Simulation summary

compound & functional & remark & E$_{th}$ (thermochemical, 0 K) [eV] \\
\hline
gas-phase dissociative electron attachment e⁻ + MoOCl(OEt) → MoCl(OEt) + O⁻ & ωB97M-V//ωB97X-D3(BJ) & not checked against measurements & 5.15 \\